Computed values

trigonal Ag2In3(10-10) surface (space group P-3m1, trigonal), 8.1 Å film; GGA-PBEsol; work function: 4.15 eV
monoclinic HfTa4C5 (tetratantalum hafnium pentacarbide) (space group C2/m, monoclinic), (100) slab, 9.1 Å film; GGA-PBEsol; work function: 4.46 eV
cubic CuTe (cupric telluride) (space group Fm-3m, cubic), (110) slab, 7.6 Å film; PBE+D3(BJ); work function: 4.59 eV
jadeite (NaAlSi2O6) (space group C2/c), neutral Si vacancy, 40-atom cell; GGA-PBEsol; net spin moment of the cell: 4 μB